Calculated properties

LDA predicts that TiO2 crystallized in the anatase phase ((100) film at -2% biaxial strain, space group Imma, the ideal anatase cell's axes) (remark: the same calculation in PBEsol on the r2SCAN+rVV10 structure missed its lab check) has an electronic contribution to the permittivity along a of 6.70, a relative permittivity at optical frequencies for E ∥ b of 7.09 and a high-frequency dielectric constant along c of 6.21.
transition-state theory on HSE06-D3(BJ)//r2SCAN+rVV10 gives (cyclopentadienyl)tris(dimethylamido)hafnium adsorbed on a full inhibitor layer of butyltrihydroxysilane (bound by Si(nBu)(OH)3 + OH* → SiC4H11O3* + H2O; 4.2 per nm²) on amorphous HfO2 with 6.7 OH/nm² (1.19 nm² cell, gas at 10 Pa) (remark: not checked against measurements; one patch of a glass that a learned potential made; the reference layer relaxed to a lower form; with estimated vibrations) a base-10 logarithm of the equilibrium fractional coverage of the intact adsorbate at 250 °C, without reactions of -8.7.
CCSD(T)//PBE0-D3(BJ) predicts that the gas-phase reaction Si(nPr)(OMe)3 + HF → SiF(OMe)3 + C3H8 has a ΔrH(298 K) of -153.0 kJ/mol.
ωB97X-D3(BJ) gives gaseous TiF4(OMe2)⁻ (doublet, anion of: (dimethyl ether)tetrafluorotitanium) a highest F Hirshfeld spin population of 0.03 and a Hirshfeld spin population on the dimethyl ether ligand of 0.01.
CCSD(T)//ωB97X-D3(BJ) gives the gas-phase dissociative ionization e⁻ + Et2S → CH3CH2SCH2 + CH3⁺ + 2 e⁻ (parent molecule: diethyl sulfide) (remark: not checked against measurements) a 0 K thermochemical threshold energy of 13.25 eV.
r2SCAN-D4//ωB97X-D3(BJ) predicts that the gas-phase dissociative electron attachment e⁻ + Se(NH2)2 → Se(NH2)⁻ + NH2 (remark: not checked against measurements) has a 0 K thermochemical threshold energy of 0.86 eV.
r2SCAN+rVV10 predicts that the reaction HF(g) → F(surface) + 1/2 H2(g) on initially bare Ru(0001), after adsorbing 7.9 F per nm² (0.76 nm² cell) (remark: this method missed its lab check) has a mean energy change of the reaction on going from zero to this coverage of -0.46 eV.
r²SCAN gives an O atom (bonded to 3 In and 1 Ga at 2.10 to 2.25 Å) in amorphous oxide with a metal composition of In:Ga:Zn = 2:1:1 (defect-free, quenched sample 2) (remark: such values missed their lab check; a learned potential made the glass) a ¹⁷O NMR quadrupolar coupling parameter C_Q of 1.89 MHz and an EFG asymmetry parameter η of 0.76.
rev-vdW-DF2 gives CH3CH2CH(ads) on Al3Sc(111) with Al/Sc termination (remark: this method missed its lab check) a reaction energy of formation from gaseous CH4 and gaseous H2 of 1.55 eV.
r2SCAN+rVV10 with spin–orbit coupling gives a vacancy of S beside a vacancy of S across the layer in free-standing monolayer 1T-ZrS2 (remark: a shallow level, mostly set by the cell's size; depends on the cell's size; the same atoms are lower as another defect; such values missed their lab check) a charge-state transition level (+/0) referenced to the VBM of 1.30 eV, a charge-state transition level (+/0) under the CBM of 0.19 eV and a vacuum-aligned ε(+1/0) of -5.45 eV.
r2SCAN with half a core hole gives an O atom (neighbours Ga at 1.95 Å (which has 4 O), Zn at 2.09 Å (4 O), In at 2.13 Å (5 O), In at 2.28 Å (6 O); 2.47 Å from the defect) at an O vacancy (charge +2; the missing O was bonded to 3 In; nearest metals In at 2.2 Å, In at 2.9 Å, In at 3.0 Å, Zn at 3.1 Å and Ga at 3.6 Å) in amorphous oxide with a metal composition of In:Ga:Zn = 2:1:2 (1 eV broadening, energy scale calibrated to ZnO's measured peak) (remark: not checked against measurements; a learned potential made the glass) an O K-edge XANES peak height (absolute cross section, peak 1 of 2) of 1.12 Mb and a maximum cross-section σ_max of O K-edge absorption peak 2 of 2 of 1.32 Mb.
RPBE gives the C40 TaSi2(0001) / 7 atomic planes of Ta-terminated rock-salt TaN(111) / C40 TaSi2(0001) junction (listed from the bottom up, matched at 3:7:3 surface cells, strained by up to 0.4%, each crystal's close-packed rows turned from the last one's by 17° then 17°) (remark: the same calculation in r2SCAN missed its lab check; an idealized interface) a work of adhesion at the upper TaN/TaSi2 interface of 4.21 J/m2.